Computed values

Q: What does HSEsol give for Sc2Ag2C (space group R-3m)?
A: The theoretical bandgap energy is 0.00 eV.

Q: What does r2SCAN+rVV10 give for Hf2Ni2AlSb (space group I-42d)?
A: The theoretical bandgap energy is 0.65 eV.

Task: estimate the HSE06 result for Pt4BiSb3As4 (space group R3).
Answer: theoretical bandgap energy 0.00 eV

Q: What does HSE06 give for trigonal ordered K0.5Na0.5CdSb (space group P-3m1) (remark: doubtful)?
A: The theoretical bandgap energy is 0.52 eV.